With r2SCAN, we obtain for the point defect Al$_{Cd}$ (site 2 of 2) in Cd$_{3}$HgTe$_{4}$ (I$\bar{4}$2m, #121) (1-in-15 replacement) (remark: doubtful) a substitution energy of 0.70 eV.

Calculations on Cs$_{6}$K$_{4}$CuAgSb$_{4}$ (P2/m, #10) with HSE06 yield a calculated band gap of 1.58 eV.